r²SCAN predicts that Ti₆Al₂C (space group #164) has a heat of formation of -0.48 eV atom⁻¹.

a fit to the RPA's screening (on r2SCAN's bands) gives chalcopyrite CdSiAs₂ (space group #122) a screening wavenumber of 1.20 Å⁻¹.

HSE06 gives Cs₂PSe₅ (space group #2) a HSE06 Fermi surface complexity factor for electrons of 1.8, a smallest principal electron effective mass (HSE06) of 0.56 m₀, an effective mass m* of electrons along the axis of largest mass from the HSE06 hybrid functional of 9.11 m₀, a minimum vertical separation between the two lowest conduction bands near the CBM (HSE06) of 0.42 eV, an assured HSE06 conduction-band complexity factor of 1.7 and an assured electron density-of-states effective mass (HSE06) of 1.57 m₀.

r2SCANh predicts that In₄AsP₃ (space group #38) has a heat of formation of -0.40 eV atom⁻¹.

phonons alone in r2SCAN, at 300 K gives VMo7 (space group P4/mmm) an electron mean free path λ at 300 K (r2SCAN, with any SOC correction) of 13.6 nm and a phonon-limited electrical resistivity at 300 K (r2SCAN, including any spin-orbit correction) of 6.43 micro-ohm cm.

r²SCAN gives a (0 0 1)-oriented Ta₂Si surface (space group #140) an E_surf of 2.81 J/m^2.

HSE06 predicts that wolframite-type InVO₄ has a calculated minimum direct energy gap of 3.05 eV.

r2SCAN+U gives MnSn₂O₆ (space group #136) a thermal-conductivity-weighted median phonon mean free path Λ50 at 300 K (Boltzmann transport, r2SCAN with Hubbard U) of 108.8 nm and a relative weight of four-phonon processes in the scattering of heat-conducting phonons at 300 K (r2SCAN+U Boltzmann transport) of 3.2 %.

r²SCAN gives rock-salt CaO (space group #225) a maximum directional lattice thermal conductivity at 300 K from the Boltzmann transport equation with r2SCAN of 28.29 W/mK.

r2SCAN's bands fitted to HSE06's (with spin-orbit coupling) predicts that Al₄GeSb₂Te (space group #121) has a bandgap of the input band structure (HSE06 with SOC) of 1.39 eV.

r²SCAN predicts that Au₄Se₅S (space group #59) has a D_calc of 8.83 g/cm³, an energy above the convex hull of competing phases of 198 meV atom⁻¹, a cohesion energy of 2.84 eV atom⁻¹ and a density of states at the Fermi energy of 0.53 per eV per atom.

r²SCAN predicts that Ho₂S (space group #62) (remark: 4f moments left out) has a net magnetic moment μ of 0.00 μ_B/atom.